First-principles data

Calculations on NiIr4 (I4/m, tetragonal) with r2SCAN yield an average nickel spin moment with its induced spin polarisation included of 1.21 μ_B.
Calculations on A15 Nb3Au with r2SCAN yield an average niobium spin moment with its induced spin polarisation included of 0.23 μ_B.
Calculations on MgTcF6 (P-31c, trigonal) with r2SCAN yield an average technetium spin moment with its induced spin polarisation included of 3 μ_B.
Calculations on quadruple perovskite SmCu3Fe4O12 with r2SCAN yield an average iron spin moment with its induced spin polarisation included of 4.65 μ_B.
With r2SCAN+U, we obtain for manganic fluoride (P4_2/mnm, tetragonal) an average manganese spin moment with its induced spin polarisation included of 4 μ_B.
Calculations on ZnPdScO4 (C2/c, monoclinic) with r2SCAN yield an average palladium spin moment with its induced spin polarisation included of 1 μ_B.
With r2SCAN+U+rVV10, we obtain for CsK2MnCl5 (I4/mcm, tetragonal) an average manganese spin moment with its induced spin polarisation included of 5 μ_B.
With r2SCAN+U, we obtain for CaMn(PO4)2 (C2/m) an average manganese spin moment with its induced spin polarisation included of 3 μ_B.
Calculations on CuAs2O6 (C2/c, monoclinic) with r2SCAN+U yield an average copper spin moment with its induced spin polarisation included of 1 μ_B.
Calculations on GaCr2O6 (P42/mnm) with r2SCAN yield an average chromium spin moment with its induced spin polarisation included of 1.5 μ_B.
Calculations on Sr2MgIrO6 (I4/m) with r2SCAN yield an average iridium spin moment with its induced spin polarisation included of 2.77 μ_B.
With r2SCAN+U+rVV10, we obtain for CaMn3Br8 (R-3m, rhombohedral) an average manganese spin moment with its induced spin polarisation included of 5 μ_B.
With r2SCAN+U+rVV10, we obtain for Fe(NO3)3·5H2O (P-1, triclinic) an average iron spin moment with its induced spin polarisation included of 5 μ_B.
Calculations on ordered MgW0.5Mo0.5O3 (P1, triclinic) with r2SCAN yield an average tungsten spin moment with its induced spin polarisation included of 0.84 μ_B and an average molybdenum spin moment with its induced spin polarisation included of 2.74 μ_B.
With r2SCAN, we obtain for Ti2Mo (I4/mmm, tetragonal) an average titanium spin moment with its induced spin polarisation included of 0.44 μ_B.
Calculations on MgMnBr6 (P-31m, trigonal) with r2SCAN+U+rVV10 yield an average manganese spin moment with its induced spin polarisation included of 3 μ_B.
With r2SCAN, we obtain for Na5CoO2Se (P4/mmm, tetragonal) an average cobalt spin moment with its induced spin polarisation included of 2 μ_B.
With r2SCAN, we obtain for VRuAs (Pnma) an average vanadium spin moment with its induced spin polarisation included of 1.96 μ_B.
Calculations on CaYRu4 (F-43m, cubic) with r2SCAN yield an average ruthenium spin moment with its induced spin polarisation included of 0.83 μ_B.
With r2SCAN+U, we obtain for Li2Mg3MnO6 (C2/m, monoclinic) an average manganese spin moment with its induced spin polarisation included of 3 μ_B.
Calculations on GdHICl (P63mc) with r2SCAN+rVV10 yield an average gadolinium spin moment with its induced spin polarisation included of 7 μ_B.
Calculations on K4FeO4 (P-1) with r2SCAN+U yield an average iron spin moment with its induced spin polarisation included of 4 μ_B.
With r2SCAN+U, we obtain for Na2CuP2O7 (C2/c, monoclinic) an average copper spin moment with its induced spin polarisation included of 1 μ_B.
With r2SCAN, we obtain for BaLa2In2 (P4/mbm) an average lanthanum spin moment with its induced spin polarisation included of 0.15 μ_B.
Calculations on CoPd2O6 (P-31m, trigonal) with r2SCAN+U+rVV10 yield an average cobalt spin moment with its induced spin polarisation included of 1 μ_B.
Calculations on Ca2GaRuO6 (P2_1/c, monoclinic) with r2SCAN yield an average ruthenium spin moment with its induced spin polarisation included of 3 μ_B.
Calculations on Co3FeS4 (P-43m, cubic) with r2SCAN yield an average cobalt spin moment with its induced spin polarisation included of 2.07 μ_B and an average iron spin moment with its induced spin polarisation included of 3.22 μ_B.
Calculations on Co2IrO6 (P4_2/mnm, tetragonal) with r2SCAN yield an average cobalt spin moment with its induced spin polarisation included of 0.18 μ_B and an average iridium spin moment with its induced spin polarisation included of 0.62 μ_B.
With r2SCAN+rVV10, we obtain for NaIrH2Cl8 (C2/m, monoclinic) an average iridium spin moment with its induced spin polarisation included of 2 μ_B.
Calculations on NbVAl (Imma, orthorhombic) with r2SCAN (remark: With all its spins parallel, the crystal lies 11 meV per spin above this order in r2SCAN, which is far less than in the model. So its spins don't follow the model, and none of these values can be relied on) yield an average vanadium spin moment with its induced spin polarisation included of 0.72 μ_B.
With r2SCAN, we obtain for La2Ni3RuAs4 (P-4m2) an average ruthenium spin moment with its induced spin polarisation included of 0.33 μ_B.
With r2SCAN+U+rVV10, we obtain for Cs2CrCl5 (P4/mmm, tetragonal) an average chromium spin moment with its induced spin polarisation included of 3 μ_B.